Calculated properties

Pb5SSe2Te2 (space group R-3m, rhombohedral), R-3m ordered phase, 43% dissimilar pairs
functional: MACE-MPA-0 (machine-learned potential)
shear modulus (Hill average): 21.49 GPa
Young's modulus (Hill average): 55.08 GPa
elastic constant C11: 68.90 GPa
elastic constant C12: 24.45 GPa
elastic constant C13: 32.79 GPa
elastic constant C33: 60.48 GPa

HgCd4Se2Te3 (space group R3m)
functional: Stillinger-Weber (force field)
shear modulus (Hill average): 21.75 GPa
Young's modulus (Hill average): 56.43 GPa
elastic constant C11: 77.60 GPa
elastic constant C12: 31.82 GPa
elastic constant C13: 29.49 GPa
elastic constant C33: 81.35 GPa

Pd5Li2Sb (space group I4/mmm, tetragonal)
functional: PET-OMat-S (machine-learned potential)
shear modulus (Hill average): 33.01 GPa
Young's modulus (Hill average): 89.03 GPa
elastic constant C11: 147.1 GPa
elastic constant C12: 54.86 GPa
elastic constant C13: 91.78 GPa
elastic constant C33: 110.9 GPa

Cs2RbIrO6 (space group Fm-3m, cubic)
functional: LDA
shear modulus (Hill average): 22.11 GPa
Young's modulus (Hill average): 58.63 GPa
elastic constant C11: 127.4 GPa
elastic constant C12: 20.49 GPa
elastic constant C44: 11.07 GPa

Mo3GaC2 (space group P6_3/mmc, hexagonal)
functional: SevenNet-0 (machine-learned potential)
shear modulus (Hill average): 44.46 GPa
Young's modulus (Hill average): 125.6 GPa
elastic constant C11: 281.8 GPa
elastic constant C12: 201.4 GPa
elastic constant C13: 224.8 GPa
elastic constant C33: 300.0 GPa

β-InSe, initially P63/mmc
functional: PBEsol+D3(BJ)
shear modulus (Hill average): 17.40 GPa
Young's modulus (Hill average): 44.66 GPa
elastic constant C11: 67.28 GPa
elastic constant C12: 24.43 GPa
elastic constant C13: 18.18 GPa

TiNbV2N4 (space group P4/mmm, tetragonal)
functional: PET-OMat-S (machine-learned potential)
shear modulus (Hill average): 139.6 GPa
Young's modulus (Hill average): 358.6 GPa
elastic constant C11: 456.7 GPa
elastic constant C12: 245.7 GPa
elastic constant C13: 128.0 GPa
elastic constant C33: 585.4 GPa

SnSi6C3Ge4 (space group Cm, monoclinic)
functional: PET-OMat-S (machine-learned potential)
shear modulus (Hill average): 40.40 GPa
Young's modulus (Hill average): 98.86 GPa
Poisson's ratio (Hill average): 0.224
longitudinal speed of sound in a polycrystal: 5.111 km/s
transverse speed of sound in a polycrystal: 3.050 km/s
elastic Debye temperature: 392.7 K

LaZr2Pd2 (space group I4/mmm)
functional: PET-OMat-S (machine-learned potential)
shear modulus (Hill average): 29.81 GPa
Young's modulus (Hill average): 80.59 GPa
elastic constant C11: 138.2 GPa
elastic constant C12: 67.41 GPa
elastic constant C13: 67.88 GPa
elastic constant C33: 131.5 GPa

Cd2HgZn2Te5 (space group I-4m2, tetragonal)
functional: PET-MAD-S 1.6+D3(BJ) (machine-learned potential)
shear modulus (Hill average): 16.85 GPa
Young's modulus (Hill average): 44.83 GPa
elastic constant C11: 70.24 GPa
elastic constant C12: 23.03 GPa
elastic constant C13: 37.31 GPa
elastic constant C33: 59.96 GPa

TaIr3Al2 (space group P4/mmm, tetragonal)
functional: PET-OMAD-S (machine-learned potential)
shear modulus (Hill average): 122.6 GPa
Young's modulus (Hill average): 315.2 GPa
elastic constant C11: 430.1 GPa
elastic constant C12: 135.2 GPa
elastic constant C13: 181.3 GPa
elastic constant C33: 349.6 GPa

HfFeH (space group Pmma, orthorhombic)
functional: PBEsol
shear modulus (Hill average): 73.91 GPa
Young's modulus (Hill average): 194.0 GPa
Poisson's ratio (Hill average): 0.313
longitudinal speed of sound in a polycrystal: 4.757 km/s
transverse speed of sound in a polycrystal: 2.483 km/s
elastic Debye temperature: 373.4 K

Na2UF6 (space group Immm, orthorhombic)
functional: r2SCAN
shear modulus (Hill average): 24.72 GPa
Young's modulus (Hill average): 63.99 GPa
largest spin moment on one atom: 1.671 μB
Poisson's ratio (Hill average): 0.294
longitudinal speed of sound in a polycrystal: 3.998 km/s
transverse speed of sound in a polycrystal: 2.158 km/s

orthorhombic perovskite MgTiO3
functional: PBEsol
shear modulus (Hill average): 111.7 GPa
Young's modulus (Hill average): 281.1 GPa
Poisson's ratio (Hill average): 0.259
longitudinal speed of sound in a polycrystal: 9.176 km/s
transverse speed of sound in a polycrystal: 5.236 km/s
experimental value: MgTiO3 (ilmenite structure, R-3): longitudinal speed of sound = 8.38 km/s (polycrystal), transverse speed of sound = 4.49 km/s (polycrystal)

Ge3SiC2 (space group Cm, monoclinic)
functional: PET-OMat-S (machine-learned potential)
shear modulus (Hill average): 73.59 GPa
Young's modulus (Hill average): 182.5 GPa
Poisson's ratio (Hill average): 0.240
longitudinal speed of sound in a polycrystal: 6.588 km/s
transverse speed of sound in a polycrystal: 3.853 km/s
elastic Debye temperature: 515.0 K

CaB2Se4 (space group Cccm), on the lattice of CaB2S4
functional: PBEsol
shear modulus (Hill average): 44.53 GPa
Young's modulus (Hill average): 114.3 GPa
Poisson's ratio (Hill average): 0.283
longitudinal speed of sound in a polycrystal: 5.344 km/s
transverse speed of sound in a polycrystal: 2.940 km/s

Al2S3 (space group I4_1md, tetragonal), same cell size and shape as Al2Se3
functional: PBEsol
shear modulus (Hill average): 18.33 GPa
Young's modulus (Hill average): 42.17 GPa
elastic constant C11: 59.86 GPa
elastic constant C12: 0.97 GPa
elastic constant C13: 4.68 GPa

ZrPtGe (space group Pnma, orthorhombic)
functional: PET-MAD-S 1.6 (machine-learned potential)
shear modulus (Hill average): 68.63 GPa
Young's modulus (Hill average): 179.3 GPa
Poisson's ratio (Hill average): 0.306
longitudinal speed of sound in a polycrystal: 4.608 km/s
transverse speed of sound in a polycrystal: 2.435 km/s
elastic Debye temperature: 314.2 K

Mg3Be3Se5Te (space group P3m1, trigonal)
functional: PET-OMat-S+D3(BJ) (machine-learned potential)
shear modulus (Hill average): 23.36 GPa
Young's modulus (Hill average): 61.66 GPa
elastic constant C11: 91.40 GPa
elastic constant C12: 35.95 GPa
elastic constant C13: 34.35 GPa
elastic constant C33: 125.4 GPa

Hf2ZrSiSe8 (space group P-42m)
functional: SevenNet-0 (machine-learned potential)
shear modulus (Hill average): 18.74 GPa
Young's modulus (Hill average): 52.59 GPa
elastic constant C11: 118.0 GPa
elastic constant C12: 77.97 GPa
elastic constant C13: 74.32 GPa
elastic constant C33: 123.8 GPa

K4Cd4As2BiSb (space group I4mm)
functional: PET-MAD-S 1.6 (machine-learned potential)
shear modulus (Hill average): 14.96 GPa
Young's modulus (Hill average): 37.45 GPa
elastic constant C11: 46.47 GPa
elastic constant C12: 17.01 GPa
elastic constant C13: 15.21 GPa
elastic constant C33: 39.46 GPa

rock-salt BeO
functional: r2SCAN
shear modulus (Hill average): 155.8 GPa
Young's modulus (Hill average): 390.0 GPa
elastic constant C11: 325.4 GPa
elastic constant C12: 229.8 GPa
elastic constant C44: 324.3 GPa
experimental value: BeO (P63mc): Young's modulus = 310 GPa (ceramic); BeO (wurtzite, P63mc): shear modulus = 167 GPa

NbAs2 (space group C2/m, monoclinic), initialized in the C2 phase
functional: PBEsol
shear modulus (Hill average): 97.01 GPa
Young's modulus (Hill average): 236.2 GPa
energy relative to the C2/m structure: 0.00 meV/atom
Poisson's ratio (Hill average): 0.217
longitudinal speed of sound in a polycrystal: 5.952 km/s
transverse speed of sound in a polycrystal: 3.576 km/s

LiTiCoSn (space group F-43m, cubic), same cell size and shape as LiTiRhSn
functional: LDA
shear modulus (Hill average): 54.38 GPa
Young's modulus (Hill average): 135.9 GPa
elastic constant C11: 157.8 GPa
elastic constant C12: 56.83 GPa
elastic constant C44: 57.14 GPa